First-principles data

Q: What does HSE06 with spin–orbit coupling give for holes in Ca2BiIrO8 (Cmmm, orthorhombic)?
A: The thermopower at 600 K for a doping level of 1e+18 cm⁻³ is 738 μV K⁻¹, the thermopower at 600 K for a doping level of 1e+19 cm⁻³ is 539 μV K⁻¹, the thermopower at 600 K for a doping level of 1e+20 cm⁻³ is 341 μV K⁻¹ and the thermopower at 600 K for a doping level of 1e+21 cm⁻³ is 146 μV K⁻¹.

Task: estimate the HSE06 with spin–orbit coupling result for electrons in K2GeSe3 (P-1, triclinic).
Answer: thermopower at 600 K for a doping level of 1e+18 cm⁻³ -649 μV K⁻¹, thermopower at 600 K for a doping level of 1e+19 cm⁻³ -451 μV K⁻¹, thermopower at 600 K for a doping level of 1e+20 cm⁻³ -256 μV K⁻¹ and thermopower at 600 K for a doping level of 1e+21 cm⁻³ -82 μV K⁻¹

Q: What does HSE06 with spin–orbit coupling give for electrons in ScF3 (scandium trifluoride) (R-3c, rhombohedral)?
A: The thermopower at 600 K for a doping level of 1e+18 cm⁻³ is -818 μV K⁻¹, the thermopower at 600 K for a doping level of 1e+19 cm⁻³ is -620 μV K⁻¹, the thermopower at 600 K for a doping level of 1e+20 cm⁻³ is -422 μV K⁻¹ and the thermopower at 600 K for a doping level of 1e+21 cm⁻³ is -225 μV K⁻¹.

Q: What does HSE06 with spin–orbit coupling give for electrons in Li2SeO4·H2O (P2_1, monoclinic)?
A: The thermopower at 600 K for a doping level of 1e+18 cm⁻³ is -531 μV K⁻¹, the thermopower at 600 K for a doping level of 1e+19 cm⁻³ is -335 μV K⁻¹, the thermopower at 600 K for a doping level of 1e+20 cm⁻³ is -153 μV K⁻¹ and the thermopower at 600 K for a doping level of 1e+21 cm⁻³ is -37 μV K⁻¹.

Q: What does r2SCAN with spin–orbit coupling give for electrons in RbBe2P3O10 (C2/c)?
A: The thermopower at 600 K for a doping level of 1e+18 cm⁻³ is -505 μV K⁻¹, the thermopower at 600 K for a doping level of 1e+19 cm⁻³ is -309 μV K⁻¹ and the thermopower at 600 K for a doping level of 1e+20 cm⁻³ is -132 μV K⁻¹.

Task: estimate the r2SCAN with spin–orbit coupling result for holes in LiErGe (P-62m) (remark: The undoped crystal's own electrons and holes change the coefficient by 10 μV/K or more up to 10²⁰ per cm³ at 300 K, up to 10²⁰ at 600 K and up to 10²¹ at 900 K, and the second set's often at heavier doping and lower temperature too. Those values, of which some even have their sign reversed, hang on the overlap, and on giving electrons and holes the same relaxation time. r2SCAN can close a real gap. In the DFT code and without spin-orbit coupling, HSE06 gives these bands no gap).
Answer: thermopower at 600 K for a doping level of 1e+18 cm⁻³ -30 μV K⁻¹, thermopower at 600 K for a doping level of 1e+19 cm⁻³ -27 μV K⁻¹, thermopower at 600 K for a doping level of 1e+20 cm⁻³ 8 μV K⁻¹ and thermopower at 600 K for a doping level of 1e+21 cm⁻³ 60 μV K⁻¹

Task: estimate the r2SCAN with spin–orbit coupling result for holes in Bi(BF4)3 (P63/m) (remark: The holes are so heavy that they may hop rather than move in bands, which the calculation assumes).
Answer: thermopower at 600 K for a doping level of 1e+18 cm⁻³ 812 μV K⁻¹, thermopower at 600 K for a doping level of 1e+19 cm⁻³ 613 μV K⁻¹, thermopower at 600 K for a doping level of 1e+20 cm⁻³ 415 μV K⁻¹ and thermopower at 600 K for a doping level of 1e+21 cm⁻³ 213 μV K⁻¹

Task: estimate the HSE06 with spin–orbit coupling result for electrons in ScO2 (C2/m).
Answer: thermopower at 600 K for a doping level of 1e+18 cm⁻³ -745 μV K⁻¹, thermopower at 600 K for a doping level of 1e+19 cm⁻³ -546 μV K⁻¹, thermopower at 600 K for a doping level of 1e+20 cm⁻³ -349 μV K⁻¹ and thermopower at 600 K for a doping level of 1e+21 cm⁻³ -157 μV K⁻¹

Task: estimate the HSE06 with spin–orbit coupling result for electrons in Sr(NO3)2 (strontium dinitrate) (Pa-3, cubic) (remark: The electrons are so heavy that they may hop rather than move in bands, which the calculation assumes).
Answer: thermopower at 600 K for a doping level of 1e+18 cm⁻³ -849 μV K⁻¹, thermopower at 600 K for a doping level of 1e+19 cm⁻³ -650 μV K⁻¹, thermopower at 600 K for a doping level of 1e+20 cm⁻³ -452 μV K⁻¹ and thermopower at 600 K for a doping level of 1e+21 cm⁻³ -251 μV K⁻¹

Q: What does HSE06 with spin–orbit coupling give for holes in NaNbO2F2 (P21/c) (remark: The holes are so heavy that they may hop rather than move in bands, which the calculation assumes)?
A: The thermopower at 600 K for a doping level of 1e+18 cm⁻³ is 818 μV K⁻¹, the thermopower at 600 K for a doping level of 1e+19 cm⁻³ is 620 μV K⁻¹, the thermopower at 600 K for a doping level of 1e+20 cm⁻³ is 421 μV K⁻¹ and the thermopower at 600 K for a doping level of 1e+21 cm⁻³ is 220 μV K⁻¹.

Task: estimate the r2SCAN with spin–orbit coupling result for electrons in C16H16CdO10S (C2, monoclinic) (remark: The electrons are so heavy that they may hop rather than move in bands, which the calculation assumes).
Answer: thermopower at 600 K for a doping level of 1e+18 cm⁻³ -740 μV K⁻¹, thermopower at 600 K for a doping level of 1e+19 cm⁻³ -542 μV K⁻¹, thermopower at 600 K for a doping level of 1e+20 cm⁻³ -342 μV K⁻¹ and thermopower at 600 K for a doping level of 1e+21 cm⁻³ -129 μV K⁻¹

Q: What does r2SCAN with spin–orbit coupling give for electrons in Ba3Ga3NbSi2O14 (barium niobium gallium silicate) (P321, trigonal)?
A: The thermopower at 600 K for a doping level of 1e+18 cm⁻³ is -701 μV K⁻¹, the thermopower at 600 K for a doping level of 1e+19 cm⁻³ is -503 μV K⁻¹, the thermopower at 600 K for a doping level of 1e+20 cm⁻³ is -307 μV K⁻¹ and the thermopower at 600 K for a doping level of 1e+21 cm⁻³ is -124 μV K⁻¹.

Task: estimate the HSE06 with spin–orbit coupling result for holes in half-Heusler YPdSb (F-43m).
Answer: thermopower at 600 K for a doping level of 1e+18 cm⁻³ 139 μV K⁻¹, thermopower at 600 K for a doping level of 1e+19 cm⁻³ 238 μV K⁻¹ and thermopower at 600 K for a doping level of 1e+20 cm⁻³ 104 μV K⁻¹

Task: estimate the HSE06 with spin–orbit coupling result for holes in benitoite (BaTiSi3O9).
Answer: thermopower at 600 K for a doping level of 1e+18 cm⁻³ 760 μV K⁻¹, thermopower at 600 K for a doping level of 1e+19 cm⁻³ 562 μV K⁻¹, thermopower at 600 K for a doping level of 1e+20 cm⁻³ 364 μV K⁻¹ and thermopower at 600 K for a doping level of 1e+21 cm⁻³ 171 μV K⁻¹

Task: estimate the r2SCAN with spin–orbit coupling result for holes in ordered Hf0.25Zr0.75O2 (I-42m, tetragonal).
Answer: thermopower at 600 K for a doping level of 1e+18 cm⁻³ 858 μV K⁻¹, thermopower at 600 K for a doping level of 1e+19 cm⁻³ 660 μV K⁻¹, thermopower at 600 K for a doping level of 1e+20 cm⁻³ 462 μV K⁻¹ and thermopower at 600 K for a doping level of 1e+21 cm⁻³ 267 μV K⁻¹

Q: What does HSE06 with spin–orbit coupling give for electrons in Rb2Li14Pb3O14 (Immm, orthorhombic)?
A: The thermopower at 600 K for a doping level of 1e+18 cm⁻³ is -512 μV K⁻¹, the thermopower at 600 K for a doping level of 1e+19 cm⁻³ is -316 μV K⁻¹, the thermopower at 600 K for a doping level of 1e+20 cm⁻³ is -139 μV K⁻¹ and the thermopower at 600 K for a doping level of 1e+21 cm⁻³ is -36 μV K⁻¹.